Simulation summary

Calculations on the gas-phase ion-pair formation e⁻ + SiEtCl → SiCl⁻ + C2H5⁺ + e⁻ with PBE0-D3(BJ)//ωB97X-D3(BJ) (remark: not checked against measurements) yield a reaction threshold energy from thermochemistry at 0 K of 9.71 eV.

With r2SCAN-D4//ωB97X-D3(BJ), we obtain for the gas-phase ion-pair formation e⁻ + AlMe2(NHMe) → AlMe(NHMe)⁺ + CH3⁻ + e⁻ (remark: not checked against measurements) a reaction threshold energy from thermochemistry at 0 K of 9.86 eV.

Calculations on the gas-phase DEA reaction e⁻ + BiS → Bi⁻ + S with PBE0-D3(BJ)//ωB97X-D3(BJ) (remark: not checked against measurements) yield a reaction threshold energy from thermochemistry at 0 K of 2.25 eV.

Calculations on the gas-phase dissociative ionization e⁻ + HfCpCl → HfCp⁺ + Cl + 2 e⁻ with PBE0-D3(BJ)//ωB97X-D3(BJ) (remark: not checked against measurements; a ground state's spin is unsure) yield a reaction threshold energy from thermochemistry at 0 K of 11.37 eV.

With PBE0-D3(BJ)//ωB97X-D3(BJ), we obtain for the gas-phase dissociative ionization e⁻ + RhI(CO)2 → Rh(CO)2 + I⁺ + 2 e⁻ (remark: not checked against measurements; includes a large, rough spin-orbit shift) a reaction threshold energy from thermochemistry at 0 K of 13.03 eV.

Calculations on the gas-phase dissociative electron attachment e⁻ + ZnMe(NEtMe) → ZnMe⁻ + NEtMe with ωB97M-V//ωB97X-D3(BJ) (remark: not checked against measurements) yield a reaction threshold energy from thermochemistry at 0 K of 2.18 eV.

Calculations on the gas-phase dissociative ionization e⁻ + OsBr → Os⁺ + Br + 2 e⁻ with B2GP-PLYP-D3(BJ)//ωB97X-D3(BJ) (remark: not checked against measurements; includes a large, rough spin-orbit shift) yield a reaction threshold energy from thermochemistry at 0 K of 11.42 eV.

With r2SCAN-D4//ωB97X-D3(BJ), we obtain for the gas-phase electron-impact dissociative ionization In(NCO)2 + e⁻ → NCO⁺ + In(NCO) + 2e⁻ (remark: not checked against measurements) a reaction threshold energy from thermochemistry at 0 K of 13.55 eV.

With PBE0-D3(BJ)//ωB97X-D3(BJ), we obtain for the gas-phase dissociative electron attachment e⁻ + V(NMe2)4 → V(NMe2)3 + NMe2⁻ (remark: not checked against measurements) a reaction threshold energy from thermochemistry at 0 K of 2.49 eV.

Calculations on the gas-phase dissociative electron attachment e⁻ + HfCl2(NMe2)2 → HfCl(NMe2)2⁻ + Cl with ωB97M-V//ωB97X-D3(BJ) (remark: not checked against measurements) yield a reaction threshold energy from thermochemistry at 0 K of 5.07 eV.

With PBE0-D3(BJ)//ωB97X-D3(BJ), we obtain for the ionizing collision of an electron with a free Te(SiH3)Cl molecule producing Te(SiH3) + Cl⁺ + 2e (remark: not checked against measurements) a reaction threshold energy from thermochemistry at 0 K of 15.51 eV.

With ωB97M-V//ωB97X-D3(BJ), we obtain for F-atom loss on electron ionization of gaseous MoF3Cl (products: MoF2Cl⁺ + F + 2 e⁻) (remark: not checked against measurements) a reaction threshold energy from thermochemistry at 0 K of 13.82 eV.